Simulation summary

When thermal ALD of PtSi on Si-terminated PtSi(011) (axes b < a < c) from Pt(MeCp)(CH3)3, then SiH2Cl2 (doses: 10 Pa for 2 s then 100 Pa for 10 s, with 5 s purges) is calculated with a mean-field microkinetic model on RPBE//rev-vdW-DF2 (worse than guessing on published processes) (remark: this model missed its lab check; growth from the precursor alone may be false; the model has no sink for the precursor's carbon, so any that stays limits growth; some by-products' volatility is assumed; saturation is unsure, as dense layers rebuild the surface; no growth of PtSi; that may be false, as this functional puts deposition too far uphill), the net growth per cycle (GPC) of Pt at 100 °C is 0.00 atoms/nm², the net growth per cycle (GPC) of Si at 100 °C is 0.00 atoms/nm², the net growth per cycle (GPC) of Pt at 200 °C is 0.00 atoms/nm², the net growth per cycle (GPC) of Si at 200 °C is 0.00 atoms/nm², the net growth per cycle (GPC) of Pt at 300 °C is 0.00 atoms/nm² and the net growth per cycle (GPC) of Si at 300 °C is 0.00 atoms/nm².